Calculated properties

TiAl (P4/mmm, no. 123), V_Al–B complex, boron with 8 Ti and 4 Al in its coordination shell by r2SCAN (remark: run without spin, though r2SCAN would give the crystal moments) -> lowest of the three local vibrational mode energies of B (host atoms fixed) 15 meV, B LVM energy (middle of 3 modes, fixed host) 15 meV, highest of the three localised-mode energies of boron (frozen host) 36 meV
TaN (P-6m2), B migration by the interstitial mechanism, at rest B takes a site of N and pushes that atom out, at the highest saddle for diffusion within the (001) plane, B next to 2 N by r2SCAN -> vibrational quantum of B for the lower of two modes orthogonal to the reaction coordinate (rigid host) 86 meV, higher vibrational energy ħω of B perpendicular to the migration path (host atoms fixed) 106 meV
Ir (Fm3̄m, no. 225), B–vacancy complex, B adjacent to 5 Ir by r2SCAN -> lowest of the three local vibrational mode energies of B (host atoms fixed) 37 meV, B LVM energy (middle of 3 modes, fixed host) 82 meV, highest of the three localised-mode energies of boron (frozen host) 82 meV
TaC (Fm3̄m, no. 225), B interstitial migration, rate-limiting transition state for 3D diffusion, B adjacent to 2 C by r2SCAN -> vibrational quantum of B for the lower of two modes orthogonal to the reaction coordinate (rigid host) 123 meV, higher vibrational energy ħω of B perpendicular to the migration path (host atoms fixed) 133 meV